With GGA-PBEsol, we obtain for tetragonal zirconium(IV) oxide (uniaxial strain ∥ [001]: +0.5%) an energy relative to the unstrained cell of 0.177 meV/atom and a uniaxial stress, positive in tension of 1.485 GPa. With LDA, we obtain for Lu2ScNb [Pmm2] a density of 9.056 g/cm³, a mean distance to the nearest neighbour of 3.092 Å, a lattice constant a of 3.167 Å, a lattice constant b of 5.005 Å, a lattice constant c of 5.644 Å and a mean distance from the Lu site to its 12 nearest neighbours of 3.165 Å. Calculations on GeSi$_2$ [No. 44] with PET-MAD-S 1.6 (machine-learned potential) yield a volume of 21.0 Å³/atom. With GGA-PBEsol, we obtain for Pb$_5$SeTe$_4$ [No. 139] a lattice constant a of 4.515 Å, a lattice constant c of 31.86 Å, a density of 8.313 g/cm³ and a mean distance to the nearest neighbour of 3.148 Å. With r2SCAN+rVV10, we obtain for HfPdSi [No. 62] (under 15 GPa) a lowest optical phonon at the zone centre (negative if imaginary) of 116.8 cm⁻¹. Calculations on In$_2$GaP$_3$ [No. 44] (uniaxial strain ∥ [100]: +1.5%) with PBE+D3 yield a hole mass (harmonic mean over directions) of 0.135 m_e, an energy relative to the unstrained cell of 1.550 meV/atom and a uniaxial stress, positive in tension of 1.368 GPa. With GGA-PBEsol, we obtain for W$_3$MoO$_{12}$ [No. 123] (remark: without LO-TO splitting) a top optical phonon of 1020 cm-1. Calculations on Zr$_2$Fe$_3$Ge [No. 194] (-3.6% isotropic strain within the (0001) plane) with LDA yield a volume of 13.2 Å³/atom.